Formula & Theory & Result \\
\hline
hexagonal PtSb (10$\bar{1}$0)/bcc K (110) interface & r2SCAN+rVV10 & separation work 1.12 J m-2; minimum atom–atom distance between film and substrate 3.19 Å; ΔΦ (PtSb relative to K) 2.18 eV \\
Pmc21 InGaN2(100) [wurtzite (11-20)] on R-3m RbDyO2(0001) & r2SCAN+rVV10 & separation work 0.37 J m-2; minimum atom–atom distance between film and substrate 3.07 Å; interfacial dipole energy 1.91 eV \\